Simulation summary

DFT (PBEsol) gives Zn2Hg3BeS6 (Cm) an E_f of -0.49 eV atom⁻¹.

DFT (PBEsol) gives WNbZr2C4 (C2/m) an E_f of -0.65 eV atom⁻¹.

LAK predicts that SnRuSr2O6 (P4/mbm) (remark: doubtful: it includes the strain energy of another functional's geometry) has an E_f of -2.33 eV atom⁻¹.

In the lab, SnO2 (P42/mnm) shows a formation enthalpy of -138.8 kcal/mol (rutile). DFT (r2SCAN) predicts that rutile SnO2 (P42/mnm) has an E_f of -1.87 eV atom⁻¹.

SevenNet-l3i5 (machine-learned potential) predicts that Sr2ZrRuO6 (Pmna) has an E_f of -2.48 eV atom⁻¹.

DFT (LDA) gives VLi2Se2 (P-4m2) (ferromagnetic order) an E_f of -0.74 eV atom⁻¹.

SevenNet-l3i5 (machine-learned potential) gives EuIn2Al2 (Imm2) an E_f of -0.25 eV atom⁻¹.

DFT (LDA) gives a two-dimensional structure of Zr2N2ClBr an E_f of -2.30 eV atom⁻¹.

LAK gives Pt4GeSi3 (Pm) (remark: doubtful: it includes the strain energy of another functional's geometry) an E_f of -0.55 eV atom⁻¹.

DFT (LDA) gives TiZrBa2O6 (Pmm2) (remark: doubtful: it includes the strain energy of another functional's geometry) an E_f of -3.73 eV atom⁻¹.

DFT (PBEsol) predicts that PaSmBa2O6 (Fm-3m) has an E_f of -3.22 eV atom⁻¹.

DFT (PBEsol) predicts that AlInAu3La (P2/m) (remark: doubtful: it includes the strain energy of another functional's geometry) has an E_f of -0.60 eV atom⁻¹.

DFT (PBE) gives Ni2IrSi6 (P-3m1) (remark: doubtful: it includes the strain energy of another functional's geometry) an E_f of -0.37 eV atom⁻¹.

SevenNet-l3i5 (machine-learned potential) gives KNa2Te3 (P-62m) an E_f of -0.77 eV atom⁻¹.

DFT (PBE) predicts that Mg2GeSiO6 (R3) (remark: doubtful: it includes the strain energy of another functional's geometry) has an E_f of -2.34 eV atom⁻¹.

r²SCAN+D3(BJ) predicts that SnHgLi2 (F-43m) (remark: doubtful: it includes the strain energy of another functional's geometry) has an E_f of -0.38 eV atom⁻¹.

DFT (PBE) predicts that CoMn (Pm-3m) has an E_f of -0.02 eV atom⁻¹.

DFT (PBEsol) gives RuAg (P4/mmm) an E_f of 0.66 eV atom⁻¹.

DFT (PBE) gives MoHfS5 (I4mm) an E_f of -0.47 eV atom⁻¹.

rev-vdW-DF2 gives NbReS2Te2 (Pmn21) an E_f of -0.53 eV atom⁻¹.

r²SCAN+rVV10 predicts that GeSb2Se4 (R3m) (remark: doubtful: it includes the strain energy of another functional's geometry) has an E_f of -0.23 eV atom⁻¹.

DFT (LDA) predicts that MoSeTe (P63mc) has an E_f of -0.46 eV atom⁻¹.

MACE-MPA-0 (machine-learned potential) gives ReBeN2 (P63/mmc) an E_f of -0.13 eV atom⁻¹.

MACE-MPA-0 (machine-learned potential) predicts that Cd6S5Se (P-3m1) has an E_f of -0.50 eV atom⁻¹.